Calculated properties

When the reaction Ni(iPr-amd)2(g) + Al(C2H5)3(g) → NiAl(s) + 2 CH3CH(CH3)NC(CH3)NC(CH3)CH3(g) + 3 C2H4(g) + 5/2 H2(g) (iPr-amd: N,N'-diisopropylacetamidinate) is calculated with optB88-vdW//rev-vdW-DF2 (remark: this method missed its lab check, putting depositions too far uphill), the reaction energy (electronic) is 2.32 eV, the thermodynamic driving force as ΔG of reaction at 200 °C, each gas at 1 bar is -2.24 eV, the thermodynamic driving force as ΔG of reaction at 300 °C, each gas at 1 bar is -3.03 eV and the thermodynamic driving force as ΔG of reaction at 400 °C, each gas at 1 bar is -3.82 eV.